We ran transition-state theory on r2SCAN+rVV10 on the reaction [C6H6N]* + GaMe3 → Me* + [C6H6N]GaMe2 (GaMe3 = trimethylgallium) at a full inhibitor layer of aniline (bound by aniline + OH* → C6H6N* + H2O; 4.2 per nm²) on a-HfO2 (6.7 OH/nm²) (cell footprint 1.19 nm², gas pressure set to 10 Pa) (remark: not checked against measurements; from a constrained structure, not a true saddle; one patch of a glass that a learned potential made; with estimated vibrations) and found that its log10 of the net rate per site in s⁻¹, ignoring competing reactions (150 °C) is -18.5, its log10 of the net rate per site in s⁻¹, ignoring competing reactions (250 °C) is -15.7 and its log10 of the net rate per site in s⁻¹, ignoring competing reactions (350 °C) is -13.8.